Computed values

compound & symmetry & theory & magnetic moment per atom [μB/atom] \\
\hline
Al₂OsLi & No. 123 & r2SCAN meta-GGA & 0.00 \\
Ga₁₁InB₄O₂₄ & No. 6 & r2SCAN meta-GGA & 0.00 \\